1. uncovered (110) face of tungsten, surface W atom (bonded to H and 10 W, and to C of the adsorbate; level with the adsorbate-free surface's top heavy atom) beside reacted SiH(NMe2)3 (split into C6H18N3Si (on W) and H (on W)), surface coverage 0.88 nm⁻²: RPBE ΔSCF on r2SCAN+rVV10 geometries (remark: its lab check passed, but had no case like this; other products may be lower) W 4f7/2 core-level binding energy relative to EF (calibrated against one experimental peak) 31.33 eV, W 4f7/2 binding energy shift relative to the substrate peak -0.06 eV
2. orthorhombic Hf0.5Zr0.5O2 sandwiched between W(001) electrodes, W atom (bonded to 2 O at 2.17 to 2.18 Å and 7 W at 2.75 to 3.25 Å; in the electrode's outer plane that the polarization points towards) in a stack: LAK ΔSCF on r2SCAN geometries (remark: atoms' shifts narrowly missed their lab check; one small model of the interface) W 4f7/2 core-level binding energy referenced to EF and calibrated against one experimental peak 31.22 eV, EB(W 4f) − mean EB(W 4f, electrode interior) 0.21 eV